Q: What does r2SCAN give for CeMoN₂ in #62 (remark: −2.43 eV and −2.07 eV on other faces)?
A: The adsorption energy of OH by r2SCAN is -2.035 eV.

Task: estimate the r2SCAN result for the (10-11) surface of BaRu2O6 in P-31m (slab: large).
Answer: adsorption energy of H by r2SCAN -0.917 eV

Q: What does PBEsol give for CaNiGe2 in Cmcm?
A: The bulk modulus is 85 GPa.

Task: estimate the r2SCAN result for the (110) face of LaPd₂Al₂ in #129.
Answer: surface energy 1.38 J/m2

Q: What does r2SCAN give for TiRhZn in P63/mmc?
A: The net magnetic moment is 0.00 μB/atom.

Task: estimate the HSE06 result for La7Ta8VO8N16 in P1.
Answer: volume 13.1 Å³/atom

Q: What does r2SCAN give for the (011̄8) face of Y₄Rh₉Si₅ in #166?
A: The work function is 3.79 eV.

Q: What does r2SCAN+rVV10 give for Na₇Al₂Sb₅ in #11?
A: The shear modulus is 18 GPa and the Young's modulus is 45 GPa.

Task: estimate the r2SCAN result for the (112̄) face of ZrTa₁₁Si₂₄ in #5.
Answer: surface energy 2.04 J/m2

Task: estimate the r2SCAN result for the (100) face of NaCuHfSe₃ in #62.
Answer: ionization energy 3.49 eV

Task: estimate the revTPSS result for Ca₂Ag₃Zn in #8.
Answer: formation energy -0.22 eV/atom

Q: What does HSE06 give for SmBN₂ in #167 (remark: 4f levels left out)?
A: The computed band gap is 3.35 eV.

Q: What does HSE06 give for AgGa₁₅Bi₈P₈ in #5?
A: The computed band gap is 0.00 eV.

Q: What does r2SCAN+rVV10 give for Ag₁₈Bi₅HfSe₁₈ in #1?
A: The net magnetic moment is 0.00 μB/atom.

Task: estimate the r2SCAN result for the (321) face of Zr₄MnCu in #97.
Answer: surface energy 1.76 J/m2

Task: estimate the r2SCAN result for Al₁₀Ge₂O₁₉ in #6.
Answer: depth of the self-trapped hole's level 3.20 eV and hole self-trapping energy 1.376 eV